Computed values

Within ωB97M-V//r2SCAN+rVV10, bis(cyclopentadienyl)nickel adsorbed on amorphous Si3N4 with surface densities of 4.3 NH2 and 4.3 NH per nm² (1.16 nm² supercell) (remark: not checked against measurements; one patch of a glass that a learned potential made; the slab has a lower form) is found to have a ΔE_ads for the molecularly adsorbed state (negative = stable) of -0.79 eV. Bis(ethylcyclopentadienyl)ruthenium adsorbed on a full inhibitor layer of (dimethylamino)dimethyl(octyl)silane (bound by SiMe2(nOct)(NMe2) → SiC12H28N* + ½ H2; 1.1 per nm²) on bare TiN(100) (1.78 nm² cell) was studied in r2SCAN+rVV10 (remark: not checked against measurements; its electronic state is in doubt), where its ΔE_ads for the molecularly adsorbed state (negative = stable) equals -0.68 eV. Within HSE06-D3(BJ)//r2SCAN+rVV10, H2 adsorbed on amorphous Al2O3 with 7.2 OH per nm², carrying the product of O-H* + RuCpEt(CO)2 → O-RuEt(CO)2* + CpH (1.11 nm² supercell) (remark: not checked against measurements; one patch of a glass that a learned potential made; the precursor's own reaction is doubtful; the slab has a lower form) is found to have a ΔE_ads for the molecularly adsorbed state (negative = stable) of -0.07 eV. Bis(ethylcyclopentadienyl)ruthenium adsorbed on a full inhibitor layer of (dimethylamino)dimethyl(octyl)silane (bound by SiMe2(nOct)(NMe2) + H* → SiC10H23* + C2H7N; 2.8 per nm²), less one molecule per cell, on amorphous SiO2 with 4.1 OH/nm² (1.45 nm² supercell) was studied in HSE06-D3(BJ)//r2SCAN+rVV10 (remark: not checked against measurements; a better pose may have been missed; one patch of a glass that a learned potential made; the reference layer relaxed to a lower form; the slab has a lower form), where its ΔE_ads for the molecularly adsorbed state (negative = stable) equals -0.89 eV. Within rev-vdW-DF2//r2SCAN+rVV10, MoO2Cl2 adsorbed on a full inhibitor layer of aniline (bound by aniline → C6H6N* + ½ H2; 3.7 per nm²) on bare Cu(110) slab (1.08 nm² supercell) (remark: not checked against measurements; it binds more strongly between the inhibitors) is found to have a ΔE_ads for the molecularly adsorbed state (negative = stable) of -0.59 eV. Within rev-vdW-DF2//r2SCAN+rVV10, MoCl5 adsorbed on a full inhibitor layer of ethanol (bound by EtOH + OH* → C2H5O* + H2O; 3.4 per nm²) on amorphous WO3 with an OH density of 4.1 nm⁻², as a model of native W oxide (1.46 nm² supercell) (remark: not checked against measurements; one patch of a glass that a learned potential made) is found to have a ΔE_ads for the molecularly adsorbed state (negative = stable) of -0.86 eV. HfCl4 adsorbed on a full inhibitor layer of 1,2-ethanedithiol (bound by ethanedithiol + OH* → C2H5S2* + H2O; 3.3 per nm²) on amorphous HfO2 with 6.7 OH/nm² (1.19 nm² supercell) was studied in optB88-vdW//r2SCAN+rVV10 (remark: not checked against measurements; one patch of a glass that a learned potential made), where its ΔE_ads for the molecularly adsorbed state (negative = stable) equals -1.20 eV. Within rev-vdW-DF2//r2SCAN+rVV10, dicarbonyl(cyclopentadienyl)cobalt adsorbed on a full inhibitor layer of acetylacetone (enol) (bound by Hacac → C5H7O2* + ½ H2; 2.7 per nm²) on bare Co(0001) (1.47 nm² cell) (remark: not checked against measurements) is found to have a ΔE_ads for the molecularly adsorbed state (negative = stable) of -0.47 eV. Tetrakis(dimethylamido)hafnium adsorbed on hydroxylated (0001) face of hexagonal La2O3 at an areal OH density of 10.0 nm⁻² (1.20 nm² supercell) was studied in optB88-vdW//r2SCAN+rVV10 (remark: not checked against measurements; includes a rearrangement of the surface; the slab has a lower form; the surface has many forms, and lower ones may exist), where its ΔE_ads for the molecularly adsorbed state (negative = stable) equals -1.82 eV. Within r2SCAN+rVV10, H2 adsorbed on a full inhibitor layer of bis(dimethylamino)dimethylsilane (bound by SiMe2(NMe2)2 + H* → SiC4H12N* + C2H7N; 2.0 per nm²) on OH-terminated a-MoO3 (4.1 OH/nm²) as a model for molybdenum native oxide (1.46 nm² supercell) (remark: this method missed its lab check on layers' densities and losses; one patch of a glass that a learned potential made) is found to have a ΔE_ads for the molecularly adsorbed state (negative = stable) of -0.14 eV. Within r2SCAN+rVV10, tricarbonyl(2,3-dimethylbutadiene)ruthenium adsorbed on hydroxylated wurtzite ZnO(0001), with 5.6 bridging OH per nm² (1.08 nm² cell) (remark: not checked against measurements; a lower, reacted state exists; the polar slab has an unscreened field) is found to have a ΔE_ads for the molecularly adsorbed state (negative = stable) of -0.85 eV. Within rev-vdW-DF2//r2SCAN+rVV10, MoCl5 adsorbed on a full inhibitor layer of (dimethylamino)trimethylsilane (bound by SiMe3(NMe2) → SiC5H14N* + ½ H2; 2.2 per nm²), less one molecule per cell, on bare Ru(10-10) slab (0.92 nm² supercell) (remark: not checked against measurements; its electronic state is in doubt; r2SCAN+rVV10's magnetism here may be an artefact; the inhibitors move aside, over an unknown barrier) is found to have a ΔE_ads for the molecularly adsorbed state (negative = stable) of -6.00 eV. Within rev-vdW-DF2//r2SCAN+rVV10, MoO2Cl2 adsorbed on a full inhibitor layer of aniline (bound by aniline → C6H6N* + ½ H2; 3.4 per nm²) on bare WC(0001), ending in W (0.88 nm² cell) (remark: not checked against measurements; the layer has a lower form) is found to have a ΔE_ads for the molecularly adsorbed state (negative = stable) of -1.10 eV. MoO2Cl2 adsorbed on W(110), with half a layer of O in threefold hollows (2×1) (1.13 nm² cell) was studied in optB88-vdW//r2SCAN+rVV10 (remark: not checked against measurements; a bond of the adsorbed molecule is much longer than in the gas), where its ΔE_ads for the molecularly adsorbed state (negative = stable) equals -2.03 eV. Within rev-vdW-DF2//r2SCAN+rVV10, tricarbonyl(trimethylenemethane)ruthenium adsorbed on a full inhibitor layer of butylphosphonic acid (bound by BuPO3H2 → PC4H10O3* + H*; 2.8 per nm²) on model of the native oxide film on cobalt, wurtzite CoO(0001) with bridging OH at a surface density of 5.7 nm⁻² (1.40 nm² supercell) (remark: not checked against measurements; this method nearly closes the oxide's gap) is found to have a ΔE_ads for the molecularly adsorbed state (negative = stable) of -0.52 eV. H2 adsorbed on Cu2O(100) terminated by 5.6 bridging OH per nm² (native Cu oxide model) with the chemisorbed product of MoOF4 at O-H*, namely O-MoOF3*, after HF is eliminated (1.43 nm² supercell) was studied in optB88-vdW//r2SCAN+rVV10 (remark: not checked against measurements; the precursor's own reaction is doubtful), where its ΔE_ads for the molecularly adsorbed state (negative = stable) equals -0.10 eV. H2 adsorbed on AlN(0001), with NH2 on three in four of the top Al atoms and NH3 on the rest, carrying the product of N-H* + MoO2(acac)2 → N-MoO(OH)(acac)2* (1.00 nm² supercell) was studied in optB88-vdW//r2SCAN+rVV10 (remark: not checked against measurements; the polar slab has an unscreened field; the precursor's own reaction is doubtful; the reference surface relaxed to a lower form), where its ΔE_ads for the molecularly adsorbed state (negative = stable) equals -0.17 eV. Within ωB97M-V//r2SCAN+rVV10, H2 adsorbed on a full inhibitor layer of ethanol (bound by EtOH + OH* → C2H5O* + H2O; 4.5 per nm²) on hydroxylated monoclinic ZrO2(-111), with 4.5 bridging OH per nm² (1.33 nm² cell) (remark: r2SCAN+rVV10 missed its lab check on layers' densities and losses) is found to have a ΔE_ads for the molecularly adsorbed state (negative = stable) of -0.15 eV. Methoxo(methyl)bis(methylcyclopentadienyl)hafnium adsorbed on amorphous InGaZnO4 with 6.9 OH/nm² (1.16 nm² supercell) was studied in r2SCAN+rVV10 (remark: not checked against measurements; one patch of a glass that a learned potential made; the slab has a lower form), where its ΔE_ads for the molecularly adsorbed state (negative = stable) equals -1.65 eV. Within rev-vdW-DF2//r2SCAN+rVV10, H2O adsorbed on a full inhibitor layer of ethanol (bound by EtOH + OH* → C2H5O* + H2O; 4.7 per nm²) on amorphous Ta2O5 with 4.7 OH/nm² (1.27 nm² supercell) (remark: r2SCAN+rVV10 missed its lab check on layers' densities and losses; one patch of a glass that a learned potential made; the slab has a lower form) is found to have a ΔE_ads for the molecularly adsorbed state (negative = stable) of -0.60 eV. H2O adsorbed on a full inhibitor layer of butylphosphonic acid (bound by BuPO3H2 → PC4H10O3* + H*; 3.8 per nm²) on bare (001) face of TiSi2 in the C54 structure (Strukturbericht notation) (1.57 nm² supercell) was studied in optB88-vdW//r2SCAN+rVV10 (remark: r2SCAN+rVV10 missed its lab check on layers' densities and losses; includes a rearrangement of the surface; the slab has a lower form), where its ΔE_ads for the molecularly adsorbed state (negative = stable) equals -0.77 eV. Triisobutylaluminium adsorbed on a full inhibitor layer of butanethiol (bound by BuSH → C4H9S* + ½ H2; 5.9 per nm²) on bare Mo(110) slab (1.54 nm² supercell) was studied in rev-vdW-DF2//r2SCAN+rVV10 (remark: not checked against measurements), where its ΔE_ads for the molecularly adsorbed state (negative = stable) equals -0.62 eV. Within r2SCAN+rVV10, bis(ethylcyclopentadienyl)ruthenium adsorbed on bare NiSi(010), in the setting Pnma, whose b is the shortest axis (1.13 nm² cell) (remark: not checked against measurements; crowded by its periodic images; the adsorbed molecule has a nearly broken bond; the slab has a lower form) is found to have a ΔE_ads for the molecularly adsorbed state (negative = stable) of -2.30 eV.